DFT results

We ran r2SCAN+rVV10 on pseudomorphic V on Rh(111) (remark: this method missed its lab check on wetting; the slab's magnetism may be an artefact) and found that its formation energy per atom of monolayer 1 relative to the unstrained bulk metal (negative = wetting) is -0.11 eV, its layer 2 addition energy per atom, relative to the equilibrium bulk metal is -0.14 eV, its layer 3 addition energy per atom, relative to the equilibrium bulk metal is 0.13 eV, its change in surface free energy from the first ML at 0 K, with the metal chemical potential set to the bulk metal is -0.28 J/m², its energy released per atom on forming the first monolayer from free gas-phase atoms (positive if exothermic) is 5.02 eV and its first-monolayer subsurface energy relative to the surface overlayer, per atom (negative if burial is favoured) is -1.12 eV.

We ran HSE06 on r2SCAN geometries on an In atom (bonded to 5 O; 2.20 Å from the defect) at an O vacancy holding one H (charge -1; as H on metal; the missing O was bonded to 3 In; nearest metals In at 2.0 Å, In at 2.2 Å, In at 2.3 Å, Ga at 3.2 Å and Zn at 3.6 Å) in amorphous InGaZnO4 of low density (4.75 g/cm³) (remark: such values missed their lab check, which had only other elements; a learned potential made the glass; it may ionize in a larger cell; metals trap two of the electrons, and in HSE06 such forms are almost never as stable as charge +1) and found that its ¹¹⁵In quadrupolar coupling constant C_Q is 355 MHz.

We ran r2SCAN ΔSCF on r2SCAN+rVV10 geometries on a C atom (bonded to 2 H, C and Si) of intact adsorbed Si(nPr)Cl3 on bare TiN(100) (coverage 0.86 per nm²) (remark: not checked against measurements; at best metastable, as a reacted form is lower; a bond of the surface opens; the hole is probably overscreened in this small cell) and found that its core-level C 1s binding-energy shift (relative to C bonded to 2 H, C and Si in gaseous Si(nPr)Cl3, after adding the adsorbate-free surface's work function) is -2.78 eV and its final-state (screening) part of the C 1s shift (relative to C bonded to 2 H, C and Si in gaseous Si(nPr)Cl3, after adding the adsorbate-free surface's work function) is -1.77 eV.

When the reaction [C6H17N2Si]* + MoCp2H2 → H* + [C6H17N2Si]MoH(C5H5)2* (MoCp2H2 = bis(cyclopentadienyl)dihydridomolybdenum) at a full inhibitor layer of bis(dimethylamino)dimethylsilane (bound by SiMe2(NMe2)2 → SiC6H17N2* + ½ H2; 2.0 per nm²) on bare Mo(110) surface (1.54 nm² surface unit cell, gas-phase pressure of 10 Pa) is calculated with transition-state theory on optB88-vdW//r2SCAN+rVV10 (remark: not checked against measurements; a structure isn't fully relaxed; from a constrained structure, not a true saddle; other bonds change too; the final products' energy is unknown; with estimated vibrations), the log10 of the net rate per site in s⁻¹ at 150 °C, ignoring competing reactions is -26.4, the log10 of the net rate per site in s⁻¹ at 250 °C, ignoring competing reactions is -21.6 and the log10 of the net rate per site in s⁻¹ at 350 °C, ignoring competing reactions is -18.3.

We ran r2SCAN+rVV10 on Sc-doped wurtzite AlN with Sc on 50% of cation sites ((0001)-oriented film at -3% epitaxial strain, biaxial, one Al24Sc24N48 special quasirandom structure, uniform switching through the hexagonal layered (h-BN-type) phase) and found that its P_s = ΔP/2 along the c axis is 110.0 μC/cm2, its mean anion shift relative to the cation sublattice is 1.094 Å and its path-averaged dynamical charge of the anion is -2.99 e.

When a surface N atom (bonded to 2 H and 2 Si; donating 2 H bonds to N; 1.4 Å below the adsorbate-free surface's top heavy atom) beside the adsorbed product of the step N-H* + WCl5 → N-WCl4* + HCl on β-Si3N4(0001) with 6.0 NH2 and 6.0 NH per nm² (coverage 0.67 per nm²) is calculated with PBEsol ΔSCF on r2SCAN+rVV10 geometries (remark: its lab check passed, but had no case like this; the product may have lower forms), the N 1s XPS peak position on a binding-energy scale zeroed at the adsorbate-free surface's vacuum level and calibrated with one measured line is 403.01 eV and the N 1s CLS relative to the substrate component is 2.46 eV.

When the etch step *Ta + *OH + HF(g) → *Ta-F + H2O(g) (HF turning OH into H2O) on amorphous Ta2O5 slab terminated with OH at an areal density of 4.7 nm⁻² (at a site with one Ta that starts bonded to O at 1.88, O at 1.93, O at 1.98, O at 2.01, O at 2.02 and O at 2.14 Å, 1.27 nm² cell) is calculated with HSE06-D3(BJ)//r2SCAN+rVV10 (remark: not checked against measurements; a better way to the gas may need less; one patch of a glass that a learned potential made; the surface is metastable, as it has a lower form), the desorption energy of the gas-phase product is 1.18 eV.

We ran HSE06 (relaxed in HSE06) on N_O in amorphous In-Ga oxide (In:Ga = 1:2) (remark: a learned potential made the glass; not checked against measurements, and a related check on crystals missed) and found that its standard deviation σ of the site-resolved reaction energies for filling oxygen vacancies of charge 0 from ½N2 to give defects of charge -1 with the Fermi level at the bottom of the conduction band is 0.71 eV and its standard deviation σ of the site-resolved reaction energies for filling oxygen vacancies of charge +2 from ½N2 to give defects of charge -1 with the Fermi level at the bottom of the conduction band is 0.89 eV.

We ran r2SCAN+rVV10 on the band of the Si-Si stretch of Si bonded to C, two O and Si (mixed with the motion of the slab's own bonds; one mode per cell) at the reacting site after the step Si-H* + Si(nPr)(OMe)3 → Si-Si(nPr)(OMe)2* + MeOH on H-terminated Si(100)-(2×1) (one H per dimer atom) (computational cell 1.2 nm² in area) (remark: the product may have lower forms) and found that its harmonic vibrational frequency is 485 cm-1 and its harmonic wavenumber after deuteration (H → D) is 456 cm-1.

When a W substitutional (WAl) in aluminum (Al) in Fm-3m, no. 225 is calculated with PBEsol + defect scattering theory, the residual resistivity per atomic percent in the dilute limit is 7.42 μΩ cm per at.%.

When a ferroelectric orthorhombic (Pca2_1) HfO2 (001) film sandwiched between short-circuited SrO-terminated SrVO3(001) electrodes (8 cation planes thick, cubic perovskite SrVO3 strained to fit the film, abrupt single-domain model, polarization counted from cubic fluorite) is calculated with LDA on r2SCAN+rVV10 geometries (remark: the same calculation in r2SCAN+rVV10 missed its lab check; the electrode is strained by up to 7.2%; sensitive to spin; includes any change in the interface's bonding), the n-type SBH difference between polarization states (away from minus toward the electrode) is -0.50 eV.

We ran TASK on r2SCAN geometries on bulk GaAs (F-43m) in which 1.56% of the gallium sites are occupied by silicon (impurity density 3.4×10²⁰ cm⁻³) (periodic neutral impurities, r2SCAN lattice of the undoped host, spin-orbit coupling neglected) (remark: not checked against measurements; the sampled k-points may miss some valleys) and found that its E_F − E_CBM is 0.550 eV.

We ran ωB97M-V//PBE0-D3(BJ) on the gas-phase reaction Ir(EtCp)(cod) → Ir(cyclo[C(CH2)CHCHCHCH])(cod) + CH3 (cod: 1,5-cyclooctadiene) (remark: not checked against measurements) and found that its ΔH_rxn at 298 K is 342.1 kJ/mol.

We ran DFT (PBEsol) on an ordered alloy with Mg on 1 of 16 Ge sites in Ge in Fd-3m (neutral Ge15Mg cell of symmetry F-43m) and found that its average lattice constant a (per host unit cell) is 5.726 Å.

When Sr-doped monoclinic Hf0.5Zr0.5O2 (P21/c) with Sr on 3.12% of cation sites and charge-compensating vacancies on 1.56% of O sites (epitaxial constraint: polar phase (111), biaxial strain 0%, orientation of lowest energy for this phase, 1 SQS, Zr16Hf15SrO63) is calculated with r2SCAN+rVV10 (remark: the monoclinic phase is strongly distorted), the effective CN of Sr is 6.2, the average first-shell bond length of Sr is 2.424 Å, the effective CN of Hf is 6.1, the average first-shell bond length of Hf is 2.109 Å, the effective CN of Zr is 6.1 and the average first-shell bond length of Zr is 2.129 Å.

When an In atom (bonded to 5 O; 2.98 Å from the defect) at interstitial H (charge +1; as a hydroxyl; nearest metals In at 2.6 Å, In at 2.6 Å, In at 2.7 Å, Ga at 2.8 Å and In at 3.0 Å) in amorphous InGaZnO_x (In/Ga/Zn molar ratio 4/2/3) is calculated with DFT (r2SCAN) (remark: not checked against measurements; a learned potential made the glass; without the cell's charged background, about 0.2 eV higher per unit of positive charge; with the core hole its sign may differ), the initial-state chemical shift of the In 1s binding energy from its mean in the defect-free film is 0.05 eV and the initial-state In 1s core-level shift (CLS) from the same atom's binding energy in the pristine structure is 0.16 eV.

We ran r2SCAN+rVV10 on rutile TiO2 with 1 Sn for Ti in 8 formula units ((110) film at +2% biaxial strain, space group Cm, the ideal rutile cell's axes a ≤ b) (remark: not checked against measurements; undoped rutile TiO2 comes out much too soft; includes local shifts around the defects) and found that its average polar shift of Ti in the a direction is 0.024 Å, its mean polar displacement Δ_Ti along b is 0.024 Å and its avg. Ti polar shift ∥ c is 0.033 Å.

When the Σ31 (651)[-111] symmetric tilt grain boundary in CsCl-type NiAl is calculated with DFT (r2SCAN) (remark: not checked against measurements; a lower structure may exist; may depend on the cell's size), the GB energy is 1.191 J/m² and the area-normalised excess volume is 0.18 Å.

When gaseous MnI(CO) (name: carbonyliodomanganese) is calculated with PBE0-D3(BJ)//ωB97X-D3(BJ) (remark: not checked against measurements), the IE_v is 7.56 eV, the first adiabatic ionization energy is 7.16 eV and the EA_adiab is 1.37 eV.

We ran HSE06 ΔSCF on r2SCAN+rVV10 geometries on a surface O atom (bonded to Si, and to Hf of the adsorbate; 0.4 Å below the adsorbate-free surface's top heavy atom) beside the adsorbed product of the step Hf-O-H* + TiCl4 → Hf-O-TiCl3* + HCl (earlier: HfCl4 binds at O-H and loses Cl as HCl, then H2O replaces the grafted group's Cl with OH, releasing HCl (three times)) on α-cristobalite SiO2 (101) with silanol number α_OH = 4.9 nm⁻² (single silanols) (adsorbed at a surface density of 0.61 × 10¹⁴ per cm²) (remark: its lab check passed, but had no case like this; the product may have lower forms) and found that its O 1s XPS peak position on a binding-energy scale zeroed at the adsorbate-free surface's vacuum level and calibrated with one measured line is 537.42 eV and its O 1s CLS relative to the substrate component is -0.53 eV.

We ran r2SCAN on r2SCAN+rVV10 geometries on a surface Co atom (bonded to 9 Co, and to C of the adsorbate; 0.1 Å above the adsorbate-free surface's top heavy atom; one of 2 alike) beside reacted RuCp2 (split into C10H9Ru (on Co) and H (on Co)) on pristine Co(0001) (adsorbed at a surface density of 1.19 × 10¹⁴ per cm²) (remark: other products may be lower) and found that its ground-state q_Bader(Co) is 0.13 e, its q_Bader(Co) with the core hole (hole charge included) is 0.00 e, its spin magnetic moment localised on the cobalt site in the ground state (GS) is 1.88 Bohr magnetons, its spin magnetic moment localised on the cobalt site with the core-level vacancy present is 0.52 Bohr magnetons and its range of initial-state Co 2p3/2 core-level shifts among like atoms (max − min) is 0.10 eV.

When the reaction SiH4* → SiH3* + H* on Si-terminated tetragonal MoSi2(112) precovered with 4.0 N(CH3)2 per nm² (1.24 nm² cell) is calculated with harmonic transition-state theory on optB88-vdW//rev-vdW-DF2 (remark: the same calculation in rev-vdW-DF2 missed its lab check on clean surfaces' barriers; the saddle has no imaginary mode on a rigid slab), the log10 of the forward rate constant in s⁻¹ at 200 °C is -0.1, the log10 of the forward rate constant in s⁻¹ at 300 °C is 1.7, the log10 of the forward rate constant in s⁻¹ at 400 °C is 3.0 and the log10(reaction probability per collision from the gas) at 300 °C, site blocking by the layer ignored is -9.5.

When LuNi2Si2 in I4/mmm, no. 139 (J ⟂ [010] within the (100) surface plane, single crystal, Fuchs-Sondheimer-type diffuse surfaces with p = 0) is calculated with r2SCAN + a Boltzmann size-effect model (remark: not checked against measurements; its bulk resistivity comes from a calculation that missed its lab check), the line resistivity at 295 K (5 nm CD, aspect ratio 1) is 22.8 μΩ cm, the line resistivity at 295 K (10 nm CD, aspect ratio 1) is 17.1 μΩ cm and the line resistivity at 295 K (20 nm CD, aspect ratio 1) is 14.2 μΩ cm.

We ran rev-vdW-DF2 on Ru(Me-amd)2(CO) adsorbed on Ru(10-11) (Me-amd: N,N'-dimethylacetamidinate) and found that its shortest Ru(adsorbate)–Ru(surface) bond length is 2.59 Å, its shortest N–Ru bond length between adsorbate and surface is 2.02 Å, its shortest C–Ru bond length between adsorbate and surface is 1.98 Å, its max. C-N bond length (adsorbate) is 1.49 Å, its maximum C-C bond length within the adsorbate is 1.52 Å and its max. Ru-N bond length (adsorbate) is 2.16 Å.

We ran transition-state theory on r2SCAN+rVV10 on the reaction HCOOH → O2CH* + H* (by O-H scission) on bare W(110) surface (1.13 nm² surface unit cell, gas-phase pressure of 10 Pa) (remark: this method missed its lab check on sticking probabilities; with estimated vibrations) and found that its log₁₀ of the Arrhenius prefactor for the surface reaction starting from the adsorbed state, in s⁻¹, at 250 °C is 13.2 and its log10 of the forward rate constant from the adsorbed state (s⁻¹) at 250 °C is 8.2.

We ran B2GP-PLYP-D3(BJ)//ωB97X-D3(BJ) on the gas-phase dissociative ionization e⁻ + ZrH2Cl → ZrHCl + H⁺ + 2 e⁻ (remark: not checked against measurements; a structure keeps a stray imaginary mode) and found that its 0 K thermochemical threshold energy is 16.64 eV.

When the gas-phase reaction ZrCl3(OMe) → ZrCl2(OMe) + Cl is calculated with PBE0-D3(BJ) (remark: not checked against measurements), the BDE at 298 K is 482.5 kJ/mol and the entropy of reaction, ΔS_rxn (T = 298 K, P = 1 bar) is 154 J/(mol K).

We ran LAK on r2SCAN geometries on a Ga atom (neighbours O at 1.86, 1.87 and 1.87 Å; nearest metal Ga at 2.80 Å; 1.91 Å from the defect) with the most spin in its sphere at an O vacancy (charge +1; the missing O was bonded to 1 In and 2 Ga; nearest metals Ga at 1.9 Å, Ga at 2.0 Å, In at 2.5 Å, In at 2.9 Å and Ga at 3.2 Å) in amorphous oxide of In and Ga in the atomic ratio 1:1 (remark: a learned potential made the glass; it may ionize in a larger cell; this form is never the stable one in HSE06) and found that its integrated s spin density within the atom's PAW sphere is 0.070 electrons, its p-electron spin moment of the atom within its PAW sphere is 0.082 electrons and its on-site d spin population (PAW sphere) is 0.014 electrons.

When a (111)-oriented surface of iridium (Ir) in Fm-3m, no. 225 is calculated with r2SCAN+rVV10//rev-vdW-DF2 (remark: not checked against measurements), the surface energy is 3.0 J/m².

We ran r2SCAN+rVV10 on layered hexagonal phase of Al0.67Sc0.33N with a lutetium cation fraction of 12.5%, constrained to stay flat (σ = 0, single SQS configuration, Al26Sc16Lu6N48) and found that its effective CN of Al is 4.4, its average first-shell bond length of Al is 1.985 Å, its effective CN of Sc is 4.8, its average first-shell bond length of Sc is 2.129 Å, its effective CN of Lu is 4.9 and its average first-shell bond length of Lu is 2.197 Å.

We ran PBE0-D3(BJ)/SMD//B3LYP-D4 on the aqueous cleavage of the Ge-O bond of Ge(OH)3-OSiH3 (a cluster model of SiGe's oxide) by F⁻ (3 further explicit waters, etchant at 1 mol/L, associative path) (remark: this method missed its lab check; the change with temperature is unreliable) and found that its decadic logarithm of the Eyring–Polanyi rate per bond in s⁻¹ at 80 °C with etchant at 1 mol dm⁻³ is 3.3.

We ran LAK on r2SCAN geometries on an O atom (neighbours Zn at 1.92 Å (which has 5 O), Zn at 1.94 Å (4 O), Zn at 1.99 Å (5 O), Zn at 2.00 Å (5 O); 2.33 Å from the defect) at interstitial H (charge 0; as H on metal; nearest metals Zn at 1.8 Å, Zn at 2.4 Å, Ga at 2.7 Å, Ga at 2.8 Å and In at 3.3 Å) in amorphous InGaZnO_x (In/Ga/Zn molar ratio 1/3/6) (remark: a learned potential made the glass; the structure isn't a minimum in HSE06; this form is never the stable one in HSE06) and found that its integrated s spin density within the atom's PAW sphere is 0.007 electrons and its p-electron spin moment of the atom within its PAW sphere is 0.132 electrons.